{"compound": "URuSi", "space_group": "Pnma, No. 62", "system": "Lu_U defect, sublattice concentration 1/8", "method": "N12", "spin polarisation of the electronic states near the Fermi level [%]": 24.02, "total spin moment per cell [μ_B]": 8.124, "maximum atom-resolved spin moment [μ_B]": 1.568}
{"compound": "Fr2CuF6", "space_group": "Fm-3m, No. 225", "system": "neutral O_i defect, periodic cell with 36 atoms", "method": "MS0", "spin polarisation of the electronic states near the Fermi level [%]": 99.96, "total spin moment per cell [μ_B]": 2, "maximum atom-resolved spin moment [μ_B]": 1.837}